Computed values

According to r2SCAN meta-GGA, NdCu3Ni4O12 (Immm) has a mass that the first step gives off as O2 of 2.5 %.
According to PBEsol against the same mixture relaxed again, Sr5PtBi3 (P6_3/mcm) (compare: mixture) has an energy in PBEsol above the mixture of its competing phases of 48 meV per atom.
At the r2SCAN meta-GGA level, LaZrO3 (Pnma) shows a magnetic moment of 0.00 μB per atom.
According to r2SCAN+rVV10, Ba2CaPd3O6 (Fmmm) has a bulk modulus of 92 GPa.
At the r2SCAN meta-GGA level, HfAl2Ge (I4/mmm) shows a density of 7.50 g/cm³, an energy above competing phases of 33 meV/atom, a cohesive energy of 4.74 eV/atom and a states at Fermi level of 0.36 per eV per atom.
At the an optimally tuned hybrid with spin-orbit coupling level, TlRhGeSeS3 (R-3) shows a computed band gap of 1.74 eV.
At the the study of a defect (r2SCAN+rVV10, against HSE06's band edges) level, a P dopant on a S site in ScAlSeS2 (Cmc2_1) shows a defect's formation energy in mid-gap, under the growth that favours it of 1.57 eV.
At the r2SCAN0 level, Sr4MgZnPt6F36 (P1) shows a formation energy of -2.54 eV per atom.
According to r2SCAN+rVV10, the (100) surface of MgZnSn2As4 (I-4) has a surface energy of 0.95 J/m².
According to r2SCAN+rVV10, BiIrS (P213) (elements: metals) has an energy of the cheapest swap of two unlike atoms of 4.46 eV.
At the r2SCAN meta-GGA level, InSi24As8 (P-3m1) shows a volume of 23.1 Å³ per atom.
According to HSEsol, LiBaAl3N4 (P4_2/m) has a computed band gap of 3.45 eV.
At the DFT (PBEsol) level, CuSb (P63/mmc) shows a density of 8.17 g/cm³ and a states at Fermi level of 0.46 per eV per atom.
According to DD-r2SCANH with spin-orbit coupling, BaPa2O6 (P-31m) has a computed band gap of 6.23 eV.
According to HSE06 hybrid DFT, PaHf2O2N3 (Cmcm) has a volume of 15.0 Å³ per atom.
According to HSE06 hybrid DFT, BeNiO3 (R-3) has a computed band gap of 2.74 eV.